Simulation summary

Within PBEsol + Boltzmann transport with a constant mean free path, Pd5As [C2/m, monoclinic] (structure optimized with r2SCAN, axes chosen so that c > b > a) (remark: not checked against measurements) is found to have a transverse orbital magnetoresistance ratio averaged over three axes for field times mean free path of 100 T nm of 2.1 %, a transverse orbital magnetoresistance ratio averaged over three axes for field times mean free path of 1000 T nm of 49 %, an orbital Δρ/ρ (B ∥ I, three-axis average, Bℓ = 100 T nm) of 1.2 % and an orbital Δρ/ρ (B ∥ I, three-axis average, Bℓ = 1000 T nm) of 27 %.
Within r²SCAN with spin–orbit coupling + Boltzmann transport with a constant mean free path, OsSi [Pm-3m, cubic] (geometry optimized at the r²SCAN level) (remark: not checked against measurements) is found to have a transverse orbital magnetoresistance ratio averaged over three axes for field times mean free path of 100 T nm of 2.3 %, a transverse orbital magnetoresistance ratio averaged over three axes for field times mean free path of 1000 T nm of 60 %, an orbital Δρ/ρ (B ∥ I, three-axis average, Bℓ = 100 T nm) of 1.6 % and an orbital Δρ/ρ (B ∥ I, three-axis average, Bℓ = 1000 T nm) of 26 %.
Fe2P-type Pt2Ge (geometry optimized at the r²SCAN level) was studied in PBEsol + Boltzmann transport with a constant mean free path (remark: not checked against measurements), where its transverse orbital magnetoresistance ratio averaged over three axes for field times mean free path of 100 T nm equals 1.6 %, its transverse orbital magnetoresistance ratio averaged over three axes for field times mean free path of 1000 T nm equals 52 %, its orbital Δρ/ρ (B ∥ I, three-axis average, Bℓ = 100 T nm) equals 0.46 % and its orbital Δρ/ρ (B ∥ I, three-axis average, Bℓ = 1000 T nm) equals 11 %.
CaNi4Sn2 [I4/mcm, tetragonal] (geometry optimized at the r²SCAN level) was studied in HSE06 + Boltzmann transport with a constant mean free path (remark: not checked against measurements), where its transverse orbital magnetoresistance ratio averaged over three axes for field times mean free path of 100 T nm equals 3.4 %, its transverse orbital magnetoresistance ratio averaged over three axes for field times mean free path of 1000 T nm equals 50 %, its orbital Δρ/ρ (B ∥ I, three-axis average, Bℓ = 100 T nm) equals 1.5 % and its orbital Δρ/ρ (B ∥ I, three-axis average, Bℓ = 1000 T nm) equals 23 %.